First-principles data

Calculations on RbBaBr3 (rubidium barium bromide) (space group R3c, No. 161) with DD-r2SCANH with spin-orbit coupling yield an excess of the least direct gap over the band gap by DD-r2SCANH of 0.00 eV. With DD-r2SCANH with spin-orbit coupling, we obtain for La2NI2Cl (space group Ibam) an excess of the least direct gap over the band gap by DD-r2SCANH of 0.00 eV. With DD-r2SCANH with spin-orbit coupling, we obtain for Li2TaVO6 (space group R3) an excess of the least direct gap over the band gap by DD-r2SCANH of 0.13 eV. Calculations on PbI2 (space group R3m) with DD-r2SCANH with spin-orbit coupling yield an excess of the least direct gap over the band gap by DD-r2SCANH of 0.12 eV. With DD-r2SCANH with spin-orbit coupling, we obtain for CsZnP (cesium zinc phosphide) (space group P4/nmm, No. 129) an excess of the least direct gap over the band gap by DD-r2SCANH of 0.00 eV. With DD-r2SCANH, we obtain for CaMgTi2O6 (calcium magnesium titanium oxide) (space group R-3, No. 148) an excess of the least direct gap over the band gap by DD-r2SCANH of 0.00 eV. Calculations on Ba2CaHO6Ta (space group Cm, No. 8) with DD-r2SCANH with spin-orbit coupling yield an excess of the least direct gap over the band gap by DD-r2SCANH of 0.05 eV. Calculations on NaSbBr2F2 (space group Cmm2) with DD-r2SCANH with spin-orbit coupling yield an excess of the least direct gap over the band gap by DD-r2SCANH of 0.53 eV. With DD-r2SCANH with spin-orbit coupling, we obtain for ClHN2Sr4 (space group R-3m, No. 166) an excess of the least direct gap over the band gap by DD-r2SCANH of 0.00 eV. Calculations on PbSb2O6-type calcium metaantimonate with DD-r2SCANH with spin-orbit coupling yield an excess of the least direct gap over the band gap by DD-r2SCANH of 0.31 eV. Calculations on CCsO4Tl (space group P-6, No. 174) with DD-r2SCANH with spin-orbit coupling yield an excess of the least direct gap over the band gap by DD-r2SCANH of 0.94 eV. Calculations on CaSiO3 (space group I4/mcm) with DD-r2SCANH yield an excess of the least direct gap over the band gap by DD-r2SCANH of 0.00 eV. With DD-r2SCANH with spin-orbit coupling, we obtain for uranium trioxide (space group Pm-3m, No. 221) an excess of the least direct gap over the band gap by DD-r2SCANH of 0.63 eV. With DD-r2SCANH, we obtain for calcite-type AlBO3 (space group R-3c) an excess of the least direct gap over the band gap by DD-r2SCANH of 0.11 eV. With DD-r2SCANH with spin-orbit coupling, we obtain for Tl2ThSnTe4 (thallium thorium tin telluride) (space group C2/m, No. 12) an excess of the least direct gap over the band gap by DD-r2SCANH of 0.06 eV. Calculations on ClHg2P3 (space group C2/c, No. 15) with DD-r2SCANH with spin-orbit coupling yield an excess of the least direct gap over the band gap by DD-r2SCANH of 0.53 eV. Calculations on double perovskite AlCa2O6Ta with DD-r2SCANH with spin-orbit coupling yield an excess of the least direct gap over the band gap by DD-r2SCANH of 0.09 eV. Calculations on chalcopyrite silver aluminum selenide with DD-r2SCANH with spin-orbit coupling yield an excess of the least direct gap over the band gap by DD-r2SCANH of 0.00 eV. Calculations on cesium lithium molybdate (space group I-4, No. 82) with DD-r2SCANH with spin-orbit coupling yield an excess of the least direct gap over the band gap by DD-r2SCANH of 0.13 eV. With DD-r2SCANH with spin-orbit coupling, we obtain for beta-K2SO4-type cesium selenate an excess of the least direct gap over the band gap by DD-r2SCANH of 0.02 eV. Calculations on Cl2FSb (space group P-1, No. 2) with DD-r2SCANH with spin-orbit coupling yield an excess of the least direct gap over the band gap by DD-r2SCANH of 0.55 eV. Calculations on titanium dioxide (space group Pmmn, No. 59) with DD-r2SCANH yield an excess of the least direct gap over the band gap by DD-r2SCANH of 0.04 eV. With DD-r2SCANH with spin-orbit coupling, we obtain for K2HgTe2 (potassium mercury telluride) (space group I4/mmm, No. 139) an excess of the least direct gap over the band gap by DD-r2SCANH of 0.28 eV. Calculations on ClF6PSr (space group P4/nmm, No. 129) with DD-r2SCANH with spin-orbit coupling yield an excess of the least direct gap over the band gap by DD-r2SCANH of 0.00 eV. With DD-r2SCANH with spin-orbit coupling, we obtain for Rb2Ca(TeO3)2 (space group R-3m) an excess of the least direct gap over the band gap by DD-r2SCANH of 0.06 eV. With DD-r2SCANH with spin-orbit coupling, we obtain for CaLa2Se4 (space group I-42d) an excess of the least direct gap over the band gap by DD-r2SCANH of 0.00 eV. Calculations on F4La2Te (space group R-3m, No. 166) with DD-r2SCANH with spin-orbit coupling yield an excess of the least direct gap over the band gap by DD-r2SCANH of 0.00 eV. Calculations on CALYO (space group I4mm, No. 107) with DD-r2SCANH with spin-orbit coupling yield an excess of the least direct gap over the band gap by DD-r2SCANH of 0.61 eV. Calculations on F5IPb3 (space group P4/nmm, No. 129) with DD-r2SCANH with spin-orbit coupling yield an excess of the least direct gap over the band gap by DD-r2SCANH of 0.00 eV. Calculations on In3AsSe3 (space group Pmm2) with DD-r2SCANH with spin-orbit coupling yield an excess of the least direct gap over the band gap by DD-r2SCANH of 0.00 eV. With DD-r2SCANH with spin-orbit coupling, we obtain for lutetium oxyiodide (space group P4/nmm, No. 129) an excess of the least direct gap over the band gap by DD-r2SCANH of 0.24 eV. Calculations on RhTaO4 (rhodium tantalum oxide) (space group I4_1md, No. 109) with DD-r2SCANH with spin-orbit coupling yield an excess of the least direct gap over the band gap by DD-r2SCANH of 0.03 eV.